First-principles data

substitutional tin (Sn_Ga) near the interface in an amorphous SiO2-on-InGaZnO4 stack, both layers amorphous, z = 6.3 Å into amorphous InGaZnO4, with z = 0 at interface 1 by TASK (remark: one site in one model; shallow levels aren't counted) => charge state stable throughout the band gap of amorphous InGaZnO4 1 e